Simulation summary

Crystal & Symmetry & Case & Theory & Volume [Å³ per atom] \\
\hline
ordered Ge$_{0.5}$Si$_{2.5}$N$_4$ & Pm & - & GFN1-xTB (tight binding) & 12 \\
ordered Mg$_{0.25}$Zn$_{0.75}$O & P3m1 & ε$_{biax}$ = -1.5% in the (0001) plane & rigid-ion Morse (force field) & 12 \\